DFT results

BaCdBO3F (space group P-6) (on the lattice of BaZnBO3F) was studied in r2SCAN+D3(BJ)-ATM, where its lowest optical-branch frequency at the BZ center (negative for an imaginary mode) equals 72.61 cm-1, its mean clamped-ion dielectric constant equals 3.081, its directionally averaged long-wavelength refractive index equals 1.755 and its linear birefringence (e-ray index minus o-ray index) equals -0.044.
Ba₂Ta₂O₇ (space group Imma, #74) was studied in HSE06, where its lowest optical-branch frequency at the BZ center (negative for an imaginary mode) equals -35.20 cm-1.
Within r²SCAN, MgAlIn₂ (space group I4̄m2, #119) (+3% biaxial strain in the (001) plane) is found to have a lowest optical-branch frequency at the BZ center (negative for an imaginary mode) of 87.30 cm-1.
1T-SiTe₂ (space group P3̄m1, #164) was studied in r2SCAN+D3(BJ), where its lowest optical-branch frequency at the BZ center (negative for an imaginary mode) equals 82.99 cm-1.
Sc₂TiZnN (space group P4/mmm, #123) was studied in PBEsol, where its lowest optical-branch frequency at the BZ center (negative for an imaginary mode) equals 131.5 cm-1.
Within HSE06, MgZr3 (space group I4/mmm) is found to have a lowest optical-branch frequency at the BZ center (negative for an imaginary mode) of 74.01 cm-1.
Ba₂Nb₂O₇ (space group C2/m, #12) (+1.5% uniaxial strain along [010]) was studied in r²SCAN, where its lowest optical-branch frequency at the BZ center (negative for an imaginary mode) equals 55.33 cm-1, its mean clamped-ion dielectric constant equals 3.097 and its directionally averaged long-wavelength refractive index equals 1.760.
Ca3Ag2Ge (space group P4/mmm) was studied in MACE-MPA-0 (machine-learned potential), where its lowest optical-branch frequency at the BZ center (negative for an imaginary mode) equals 58.04 cm-1.
Al₂PSb (space group R3m, #160) (-3% biaxial strain in the (10-10) plane) was studied in PBEsol, where its lowest optical-branch frequency at the BZ center (negative for an imaginary mode) equals 56.38 cm-1, its average κL at 300 K equals 25.80 W/(m K), its phonon thermal conductivity perpendicular to the c-axis at 300 K equals 28.27 W/(m K), its lattice thermal conductivity κL along c at 300 K equals 20.88 W/(m K) and its average lattice thermal conductivity of the isotopically pure crystal at 300 K equals 26.14 W/(m K).
Within r²SCAN, CdHgZn2S4 (space group P-42m) is found to have a lowest optical-branch frequency at the BZ center (negative for an imaginary mode) of 41.37 cm-1.
MoWO₄ (space group P4̄2₁m, #113) was studied in PBEsol, where its lowest optical-branch frequency at the BZ center (negative for an imaginary mode) equals 124.3 cm-1.
Within r²SCAN, Mg2Cd3S3Te2 (space group R3m) (+1.6% uniaxial strain along [11-20]) is found to have a lowest optical-branch frequency at the BZ center (negative for an imaginary mode) of 25.06 cm-1.